Computed values

Formula & Case & Functional & Remark & Result \\
\hline
reaction Al(CH3)(Cp)* → Al(CH3)* + (Cp)* on Al-terminated Al3Ti(110) & - & r²SCAN+rVV10//rev-vdW-DF2 & this method puts whole depositions too far uphill & energy change of the surface reaction, each species adsorbed on its own -0.03 eV \\
MoO$_{2}$Cl(a) → MoO$_{2}$(a) + Cl(a) on the Mo(321) facet & - & RPBE//rev-vdW-DF2 & this method puts whole depositions too far uphill & energy change of the surface reaction, each species adsorbed on its own -1.11 eV \\
elementary step C$_{2}$H$_{2}$* → 2CH* on the Ru(0001) surface & - & rev-vdW-DF2 & not checked against measurements & energy change of the surface reaction, each species adsorbed on its own -0.42 eV \\
the reaction Al(C2H5)2* + RuF5* → Al(C2H5)2F* + RuF4* on Al-terminated RuAl(100) & - & RPBE//rev-vdW-DF2 & this method puts whole depositions too far uphill & energy change of the surface reaction, each species adsorbed on its own -2.44 eV \\
the reaction Al(CH3)2* + RhCl3* → Al(CH3)2Cl* + RhCl2* on Al/Rh-terminated RhAl(110) & - & RPBE//rev-vdW-DF2 & this method puts whole depositions too far uphill & energy change of the surface reaction, each species adsorbed on its own -1.10 eV \\
Al(CH$_{3}$CH(CH$_{2}$)CH$_{3}$)Br(ads) → Al(CH$_{3}$CH(CH$_{2}$)CH$_{3}$)(ads) + Br(ads) on γ-TiAl(110) (Al termination) & - & r²SCAN+rVV10//rev-vdW-DF2 & this method puts whole depositions too far uphill; the slab's lower magnetic state isn't used & energy change of the surface reaction, each species adsorbed on its own 0.09 eV \\
*Si$_{2}$H$_{6}$ + *Cl → *SiH$_{3}$SiH$_{2}$ + *HCl on the mixed Ni/Si-terminated NiSi(111) surface & - & RPBE//rev-vdW-DF2 & not checked against measurements & energy change of the surface reaction, each species adsorbed on its own 0.41 eV \\
the reaction SiClI3* → SiI3* + Cl* on Si-terminated tetragonal MoSi2(112) & - & r²SCAN+rVV10//rev-vdW-DF2 & not checked against measurements; an adsorbate has partly split & energy change of the surface reaction, each species adsorbed on its own -0.58 eV \\
reaction Ta(N(CH3)2)2(NH2)* → Ta(HN(CH3)2)(N(CH3)2)(NH)* on N-terminated ε-TaN(10-11) & - & RPBE//rev-vdW-DF2 & this method puts whole depositions too far uphill & energy change of the surface reaction, each species adsorbed on its own 0.13 eV \\
the reaction (CH3)3CNH2* → (CH3)3CNH* + H* on W(110) & - & optB88-vdW//rev-vdW-DF2 & not checked against measurements & energy change of the surface reaction, each species adsorbed on its own -0.81 eV \\
reaction Mo(N(CH3)2)3(NH)* → Mo(N(CH3)2)3N* + H* on Mo/N-terminated β-Mo2N(001) & - & r²SCAN+rVV10//rev-vdW-DF2 & this method puts whole depositions too far uphill & energy change of the surface reaction, each species adsorbed on its own -0.17 eV \\
otherwise H-terminated Si(001)-(2×1) & reaction Si2H5* + H* → SiH2* + SiH4(g) (elimination from an adsorbed fragment; the group's SiH3 leaves with the other site's H, and its Si atom bonds to that site) at the two atoms of one dimer (Si-Si2H5 and Si-H), surface cell area 2.36 nm² & RPBE//r²SCAN+rVV10 & not checked against measurements & reaction energy including product desorption 1.07 eV; E$_{rxn}$, adsorbed final state, no desorption 1.25 eV; E$_{des}$ of the gaseous product -0.18 eV \\
the reaction CH3CCHCCH3* → CH3CCHCCH2* + H* on Al-terminated θ-CuAl2(001) & - & rev-vdW-DF2 & not checked against measurements & energy change of the surface reaction, each species adsorbed on its own 0.12 eV \\
amorphous SiCN:H with a hydrogen content of 39 at.% (simulation cell Si$_{36}$N$_{22}$C$_{28}$H$_{54}$) & reaction Si-CH3 + HCl → Si-Cl + CH4 of one molecule with one Si-CH3 bond, 3 typical bonds, averaged & r²SCAN on r²SCAN+rVV10 geometries & the same calculation in r2SCAN+rVV10 missed its lab check on reaction energies; the glass is a bond-switching model; many such bonds gave no path & energy change on reaction (starting from the free gas and the empty glass, by-product lost to the gas phase, negative if energetically favoured) -1.29 eV \\
amorphous Al$_{2}$O$_{3}$ film surface with an areal OH density of 7.2/nm² & reaction O-[C4H12NSi]* + MoF6 → O-MoF5* + [C4H12NSi]F at a full inhibitor layer of bis(dimethylamino)dimethylsilane (bound by SiMe2(NMe2)2 + H* → SiC4H12N* + C2H7N; 1.8 per nm²), 1.11 nm² surface unit cell & HSE06-D3(BJ)//r²SCAN+rVV10 & not checked against measurements; its electronic state is in doubt; one patch of a glass that a learned potential made; the slab has a lower form & E(adsorbed products) − E(separated reactants) -1.28 eV \\
PSG with a 1:8 P:Si atomic ratio (modeled as Si$_{32}$P$_{4}$O$_{74}$) & reaction Si-O + HCl → Si-Cl + H-O of one molecule with one Si-O bond, attack on the Si of an SiO4 unit at one 1.63 Å bond chosen for a low saddle point, leaving O shared by 2 Si with a bridging angle of 127° & PBE0-D3(BJ) on r²SCAN+rVV10 geometries & the same calculation in r2SCAN+rVV10 missed its lab check on reaction energies; the glass is a bond-switching model & reaction energy relative to the gas-phase molecule and the pristine glass (negative = exothermic) 0.19 eV \\
surface reaction RhCl* → Rh* + Cl* on the Si-terminated MnP-type RhSi(011) surface (axes b < a < c) & - & optB88-vdW//rev-vdW-DF2 & this method puts whole depositions too far uphill & energy change of the surface reaction, each species adsorbed on its own 0.02 eV \\
SiH$_{2}$Cl$_{2}$(ads) → SiHCl$_{2}$(ads) + H(ads) on CoSi(100) with mixed Co/Si termination & - & optB88-vdW//rev-vdW-DF2 & not checked against measurements & energy change of the surface reaction, each species adsorbed on its own 0.06 eV \\
amorphous HfO$_{2}$ film surface with an areal OH density of 6.7/nm² & reaction [CH3S]* + Hf(NMe2)4 → NMe2* + [CH3S]Hf(NMe2)3 (Hf(NMe2)4 = tetrakis(dimethylamido)hafnium) at a full inhibitor layer of methanethiol (bound by MeSH + OH* → CH3S* + H2O; 3.3 per nm²), 1.19 nm² surface unit cell & optB88-vdW//r²SCAN+rVV10 & not checked against measurements; one patch of a glass that a learned potential made & E(adsorbed products) − E(separated reactants) -1.12 eV \\
surface decomposition of SiF$_{3}$CH$_{3}$* to SiF$_{2}$CH$_{3}$* + F* on the Si termination of TiSi$_{2}$(111) in the C54 phase & - & optB88-vdW//rev-vdW-DF2 & not checked against measurements & energy change of the surface reaction, each species adsorbed on its own 0.25 eV \\
fragmentation SiH$_{3}$SiH$_{2}$(a) → SiH$_{3}$(a) + SiH$_{2}$(a) on (210)-oriented TiSi with silicon termination (axis convention b < c < a) & - & optB88-vdW//rev-vdW-DF2 & not checked against measurements & energy change of the surface reaction, each species adsorbed on its own 0.29 eV \\
NH$_{2}$/NH-terminated amorphous Si$_{3}$N$_{4}$ (4.3 NH$_{2}$/nm², 4.3 NH/nm²) & reaction Ru(dmbd)(CO)3 → RuC9H10O3(NH2)* (in which the surface's Si-N bond parts, with what it took from the surface in brackets; Ru(dmbd)(CO)3 = tricarbonyl(2,3-dimethylbutadiene)ruthenium), 1.16 nm² surface unit cell & r²SCAN+rVV10 & not checked against measurements; its edge-sharing tetrahedra may be unusually reactive; one patch of a glass that a learned potential made; the slab has a lower form & E(adsorbed products) − E(separated reactants) -0.59 eV \\
hydrogen abstraction from N$_{2}$H$_{4}$* by acac*, yielding NH$_{2}$NH* and Hacac*, on Rh(111) & Hacac: acetylacetone (enol), acac: acetylacetonate & optB88-vdW//rev-vdW-DF2 & not checked against measurements & energy change of the surface reaction, each species adsorbed on its own -0.24 eV \\
amorphous Ta$_{2}$O$_{5}$ film surface with an areal OH density of 4.7/nm² & reaction O-H* + Ru(EtCp)(dmpd) → O-Ru(EtCp)* + Hdmpd (Ru(EtCp)(dmpd) = (2,4-dimethylpentadienyl)(ethylcyclopentadienyl)ruthenium), 1.27 nm² surface unit cell & r²SCAN+rVV10 & not checked against measurements; one patch of a glass that a learned potential made; the slab has a lower form & E(adsorbed products) − E(separated reactants) -1.00 eV; reaction energy between isolated reactants and isolated products 1.00 eV; ΔE$_{rxn}$ (separated reactants → separated products, surface annealed) 0.16 eV; product desorption energy 2.00 eV \\
otherwise hydrogen-covered (000-1) face of 4H-SiC with bilayer steps & reaction SiH3Cl(g) → SiH3* + Cl* (dissociative adsorption) at two neighbouring atoms of a step's edge (bare Si and bare Si), surface cell area 2.62 nm² & r²SCAN+rVV10 & not checked against measurements; a structure isn't fully relaxed; its electronic state is in doubt & reaction energy ΔE, separated reactants → product -3.11 eV \\
dissociation of adsorbed CoCl into adsorbed Co and Cl on Co(0001) & - & optB88-vdW//rev-vdW-DF2 & this method puts whole depositions too far uphill & energy change of the surface reaction, each species adsorbed on its own -0.09 eV \\
reaction Hf(N(CH3)2)2* → Hf(CH3NCH2)(N(CH3)2)* + H* on Hf/N-terminated HfN(100) & - & optB88-vdW//rev-vdW-DF2 & this method puts whole depositions too far uphill; the program warned about an electronic state & energy change of the surface reaction, each species adsorbed on its own -0.02 eV \\
amorphous SiO$_{2}$ film surface with an areal OH density of 4.1/nm² & reaction O-H* + HfCp2Cl2 → O-Hf(C5H5)Cl2* + CpH (HfCp2Cl2 = dichlorobis(cyclopentadienyl)hafnium) at a full inhibitor layer of (dimethylamino)trimethylsilane (bound by SiMe3(NMe2) + H* → SiC3H9* + C2H7N; 2.8 per nm²), 1.45 nm² surface unit cell & optB88-vdW//r²SCAN+rVV10 & not checked against measurements; a spectator ligand has slipped on or left its metal; one patch of a glass that a learned potential made; the slab has a lower form & E(adsorbed products) − E(separated reactants) 2.59 eV \\
Cu(111) (clean surface) & reaction C5H4N* + H2O → pyridine + OH* at a full inhibitor layer of pyridine (bound by pyridine → C5H4N* + ½ H2; 4.7 per nm²), 1.48 nm² surface unit cell & optB88-vdW//r²SCAN+rVV10 & r2SCAN+rVV10 missed its lab check on layers' densities and losses & E(adsorbed products) − E(separated reactants) -0.54 eV; reaction energy between isolated reactants and isolated products 0.19 eV; product desorption energy 0.74 eV \\
the reaction CHCCHCHCHC* → CHCCH* + CHCHC* on Si-terminated IrSi(011) (axes b < a < c) & - & r²SCAN+rVV10//rev-vdW-DF2 & not checked against measurements & energy change of the surface reaction, each species adsorbed on its own 0.31 eV \\
otherwise clean Si0.75Ge0.25(001)-2×1, strained to the lattice of Si (−1.0%) & reaction Cl* + H* → HCl(g) (recombinative desorption) at neighbouring atoms of two dimers in one row (Si-Cl and Si-H), 2.36 nm² cell & r²SCAN+rVV10 & not checked against measurements; one random arrangement of the alloy & reaction energy including product desorption 2.65 eV; E$_{rxn}$, adsorbed final state, no desorption 2.24 eV; E$_{des}$ of the gaseous product 0.41 eV \\
surface reaction N(CH$_{3}$)$_{2}$* → CH$_{3}$NCH$_{2}$* + H* on the Ni-terminated δ-Ni$_{2}$Si(100) surface (axes b < a < c) & - & RPBE//rev-vdW-DF2 & not checked against measurements & energy change of the surface reaction, each species adsorbed on its own 0.11 eV \\